Calculated properties

ordered Mg0.5Zn0.5O (#186), 3 GPa; r2SCAN; dilatation ΔV/V -2.009 %
InB4PSb4 (#82); AFQMC; cohesive energy per atom 3.887 eV per atom
GaMnV (#107), lattice fixed to that of VMnAl; r2SCAN; mean distance to the closest neighbouring atom 2.456 Å; average distance from the Ga site to its 14 nearest neighbors 2.736 Å
MgCs2C2O6 (#166); MACE-MPA-0 (machine-learned potential); average volume per atom 16.6 Å³ per atom
Ti2Ba3S6 (#139); HSE06; calculated band-gap energy 0.00 eV
Au4Pd2Ba (#139); PBEsol; lowest optical-branch frequency at the BZ center (negative for an imaginary mode) 47.91 cm^-1; phonon-induced electrical resistivity parallel to the basal plane at room temperature 13.37 μΩ·cm; phonon contribution to the c-axis resistivity at room temperature 31.13 μΩ·cm; electron-phonon coupling parameter 0.167; mean free path of electrons at room temperature 17.36 nm
MgCuAg2 (#25); PBEsol; lowest optical-branch frequency at the BZ center (negative for an imaginary mode) 105.5 cm^-1
Pb5C2Ge2Sn (#160); r2SCAN+SOC; calculated band-gap energy 0.00 eV